Simulation summary

Calculations on NaLi2As [Fm-3m] with r²SCAN+rVV10 yield a total magnetic moment per atom of 0.00 μ_B/atom.

Calculations on tetragonal Zn₂AuGaTe₄ [#121] with HSE06 yield a calculated energy band gap of 1.33 eV.

With r²SCAN+U+rVV10, we obtain for monoclinic MnNbCl₆ [#10] an atomic volume of 24.4 Å^3/atom.

With r²SCAN, we obtain for TiNbAl [P63/mmc] an enthalpy of formation of -0.38 eV atom⁻¹.

Calculations on cubic Pb₃Bi [#221] with r²SCAN yield a total magnetic moment per atom of 0.00 μ_B/atom.

Calculations on tetragonal K₄RhO₄ [#87] (compare: mixture) with LDA yield a V_0 (LDA) of 16.70 Å^3/atom, an E_f (LDA) of -1.399 eV atom⁻¹ and a largest atomic magnetic moment in the local density approximation of 1.19 μB.

With HSE06, we obtain for tetragonal MnVSe₂ [#123] a calculated energy band gap of 2.40 eV.

With HSE06, we obtain for Li2ZnB2O5 [P21/c] a total magnetic moment per atom of 0.00 μ_B/atom.

With r²SCAN+rVV10, we obtain for orthorhombic PbF₃ [#67] a Pb s character of the valence band edge of 35 %.

With PBE, we obtain for tetragonal tellurium [#139] a D_calc of 6.58 g/cm^3, a formation energy ΔE_cp relative to the most competing phases of 128 meV/atom, an E_coh of 2.29 eV atom⁻¹ and a total DOS at the Fermi energy of 0.73 per eV per atom. When Te (P3121) is measured, the cohesive energy is 47.6 kcal/mol. When Te (hexagonal-rhombohedral, metallic, P3121) is measured, the density is 6.24 g/cm³.

Calculations on rhombohedral Li₄Ni₃NbO₈ [#166] with r²SCAN yield an enthalpy of formation of -1.95 eV atom⁻¹.

Calculations on CsCoO2 [P212121] (transition: Néel) with PBE force theorem, mean field yield a mean-field T_N from force-theorem exchange parameters of 768 K.

Calculations on tetragonal Ca₅Al₂S₈ [#81] with r²SCAN yield an atomic volume of 24.0 Å^3/atom.

Calculations on tetragonal LaNi₄P₃ [#123] with r²SCAN yield an incompressibility of 133 GPa.

With r²SCAN, we obtain for rhombohedral Lu₂Co₁₁Zn₆ [#166] a total magnetic moment per atom of 0.95 μ_B/atom.

Calculations on tetragonal K₄CuO₄ [#121] with r²SCAN yield a D_calc of 2.16 g/cm^3, a formation energy ΔE_cp relative to the most competing phases of 170 meV/atom and an E_coh of 3.12 eV atom⁻¹.

Calculations on Lu4O5S [C2/c] with r²SCAN yield a formation energy ΔE_cp relative to the most competing phases of 102 meV/atom.

With HSEsol, we obtain for tetragonal BeGaBS₄ [#82] an enthalpy of formation of -0.79 eV atom⁻¹.

With r²SCAN+U, we obtain for trigonal Mg₂Mn₂Ta₂O₉ [#165] a D_calc of 6.51 g/cm^3 and a formation energy ΔE_cp relative to the most competing phases of -2 meV/atom.

With r²SCAN, we obtain for cubic LaMgCu₂ [#225] an enthalpy of formation of -0.11 eV atom⁻¹.

With r²SCAN, we obtain for rhombohedral Ba₂BiOsO₆ [#148] an enthalpy of formation of -2.05 eV atom⁻¹.

With r²SCAN+U, we obtain for rhombohedral PbMn₄O₅ [#166] a total magnetic moment per atom of 0.00 μ_B/atom.

With r²SCAN+rVV10, we obtain for tetragonal LiPbF₃ [#99] an enthalpy of formation of -2.83 eV atom⁻¹.

With PET-MAD, by classical dynamics at 300 K, we obtain for orthorhombic TlTaWO₆ [#46] (temperature: 1200) a coefficient of linear thermal expansion (CLTE) at 300 K from MD simulations using a universal machine-learning potential of 4.2 ×10⁻⁶ K⁻¹.

With r²SCAN+rVV10, we obtain for trigonal CaZn₂Sb₂ [#164] a total magnetic moment per atom of 0.00 μ_B/atom.

Calculations on monoclinic NiGaO(PO₄) [#12] with r²SCAN yield a largest site-resolved magnetic moment of 1.64 μB, a μ_0M_s of 0.00 T and an energy change from FM to the most stable non-FM ordering of -2.6 meV per magnetic atom.

Calculations on hexagonal Ti₂TlC [#194] with r²SCAN+rVV10 yield a calculated energy band gap of 0.00 eV.

Calculations on orthorhombic Rb₂CuTaS₄ [#70] with r²SCAN yield an ion-clamped dielectric constant (r²SCAN) of 4.02.

Calculations on trigonal Rb₃NaBe₂F₈ [#164] with r²SCAN yield a D_calc of 3.53 g/cm^3, a formation energy ΔE_cp relative to the most competing phases of -4 meV/atom and an E_coh of 4.58 eV atom⁻¹.

With PBE, we obtain for tetragonal Be₆Si₃N₈ [#115] a D_calc of 3.10 g/cm^3 and an E_coh of 5.71 eV atom⁻¹.

Calculations on YTeI [Pmmn] with HSE06 yield a calculated lowest direct bandgap of 2.04 eV.

Calculations on AlMoBr8 [Cmcm] with r²SCAN+U+rVV10 (remark: the magnetic order is undecided) yield a total magnetic moment per atom of 0.00 μ_B/atom.